Computed values

Q: What does DFT (PBEsol) give for neutral N_i in VNi6In (P4/mmm, #123) (32-atom cell)?
A: The density of states within about 0.4 eV of the Fermi level is 0.721 states/eV per atom.

Q: What does DFT (PBEsol) give for the (100) surface plane of CrIr2Rh (I-4m2, #119) (3.8 Å film) (remark: doubtful: this method may have relaxed the cell to another structure than the given one)?
A: The magnetic moment is 0.39 μB/atom.

Q: What does HSEsol give for the (110) surface plane of Cd2OSe (Cmc21, #36) (3.6 Å film)?
A: The calculated band gap is 2.92 eV.

Task: estimate the PET-OMat-S (machine-learned potential) result for Cd2ZnS2Te (P3m1, #156).
Answer: elastic constant C44 15.56 GPa and Poisson's ratio (Hill average) 0.330

Q: What does r2SCAN meta-GGA give for neutral V_Se (site 2 of 2) in CsRbLi2Se2 (P4mm, #99) (48-atom cell, from the pure elements)?
A: The formation energy is 5.01 eV.

Task: estimate the SOGGA11 result for a neutral Cu vacancy (site 1 of 2) in Ti2IrPtCu2Al2 (P-4m2) (32-atom cell).
Answer: density of states within about 0.4 eV of the Fermi level 0.575 states/eV per atom

Task: estimate the vdW-DF2 result for neutral Ti_Cu in TiRhCuSn (F-43m, #216) (32-atom cell, from the pure elements) (remark: doubtful).
Answer: formation energy -0.38 eV

Task: estimate the MACE-MPA-0 (machine-learned potential) result for the (100) surface plane of RbBaBr3 (Pmmn, #59) (7.3 Å film).
Answer: surface energy 0.21 J/m2